Calculated properties

Crystal  Space group  Method  Remark  Result
Mg2PdAu8 intermetallic  C2/m  DFT (PBEsol)  -  minimum optical phonon frequency ω_min at the Γ point (imaginary modes negative) 58.15 1/cm
Cd2SnGeAs4  I-42m  PET-OMat-S (machine-learned potential)  -  minimum optical phonon frequency ω_min at the Γ point (imaginary modes negative) 41.70 1/cm
Ti2RuCoSi2  Pmn21  PET-OMat-S (machine-learned potential)  -  minimum optical phonon frequency ω_min at the Γ point (imaginary modes negative) 113.4 1/cm
CaAl2Te4 (calcium aluminum telluride)  P4/nbm  GAM  -  minimum optical phonon frequency ω_min at the Γ point (imaginary modes negative) 32.96 1/cm; one-third of the trace of the high-frequency dielectric tensor 7.410; isotropically averaged refractive index n(λ → ∞) 2.722
Fe5Co4Pd intermetallic  P4/m  MACE-MPA-0 (machine-learned potential)  -  minimum optical phonon frequency ω_min at the Γ point (imaginary modes negative) 115.2 1/cm
B2NP  P-4m2  DFT (PBEsol)  -  minimum optical phonon frequency ω_min at the Γ point (imaginary modes negative) 255.1 1/cm
LaC8 (lanthanum carbide)  P6/mmm  PET-OMAD-S (machine-learned potential)  -  minimum optical phonon frequency ω_min at the Γ point (imaginary modes negative) 79.51 1/cm
CoNi4Al5  C2/m  MEAM (force field)  doubtful: it relaxed to a cell whose proportions differ from the given one's by over 8%  minimum optical phonon frequency ω_min at the Γ point (imaginary modes negative) 123.4 1/cm
CaAu2AgAl2 intermetallic  P-3m1  MACE-MPA-0 (machine-learned potential)  -  minimum optical phonon frequency ω_min at the Γ point (imaginary modes negative) 61.68 1/cm
TiTa2Ge2  P4/mbm  DFT (PBEsol)  -  minimum optical phonon frequency ω_min at the Γ point (imaginary modes negative) 75.83 1/cm
Pt3Cu4Al  R3m  PET-OMAD-S (machine-learned potential)  -  minimum optical phonon frequency ω_min at the Γ point (imaginary modes negative) 31.72 1/cm
SrPtCuAs2 (strontium platinum copper arsenide)  P4/nmm  DFT (PBEsol)  -  minimum optical phonon frequency ω_min at the Γ point (imaginary modes negative) 43.31 1/cm
Fe2Te (iron telluride)  P-3m1  DFT (LDA)  -  minimum optical phonon frequency ω_min at the Γ point (imaginary modes negative) 83.63 1/cm
Mo2GaC (molybdenum gallium carbide)  R3m  SevenNet-l3i5 (machine-learned potential)  -  minimum optical phonon frequency ω_min at the Γ point (imaginary modes negative) 96.01 1/cm
AgZnInTe3  Cm  DFT (PBEsol)  -  minimum optical phonon frequency ω_min at the Γ point (imaginary modes negative) 30.38 1/cm
BaSrMgAs2 (barium strontium magnesium arsenide)  Cmc21  PET-MAD-S 1.6 (machine-learned potential)  -  minimum optical phonon frequency ω_min at the Γ point (imaginary modes negative) 64.24 1/cm
Hf3Au5  P4/mmm  MACE-MPA-0 (machine-learned potential)  -  minimum optical phonon frequency ω_min at the Γ point (imaginary modes negative) 43.20 1/cm
Ti5CrN6  C2/m  DFT (r2SCAN)  not the ground state; doubtful  minimum optical phonon frequency ω_min at the Γ point (imaginary modes negative) 170.4 1/cm
Sc4Ni2ZnGa intermetallic  R-3m  DFT (PBEsol)  -  minimum optical phonon frequency ω_min at the Γ point (imaginary modes negative) 63.54 1/cm
Y5CuTe4 (yttrium copper telluride)  I4/m  DFT (PBEsol)  -  minimum optical phonon frequency ω_min at the Γ point (imaginary modes negative) 56.89 1/cm
HfTiSi (hafnium titanium silicide)  P-62m  DFT (PBEsol)  -  minimum optical phonon frequency ω_min at the Γ point (imaginary modes negative) 119.8 1/cm
SrPd4Si4  I4/m  DFT (PBEsol)  -  minimum optical phonon frequency ω_min at the Γ point (imaginary modes negative) 24.88 1/cm
La2RhAs2 (lanthanum rhodium arsenide)  P63/mmc  DFT (PBEsol)  -  minimum optical phonon frequency ω_min at the Γ point (imaginary modes negative) 40.54 1/cm
Cu2Ni3Ge2 (copper nickel germanide)  R-3m  MACE-MPA-0 (machine-learned potential)  -  minimum optical phonon frequency ω_min at the Γ point (imaginary modes negative) 80.31 1/cm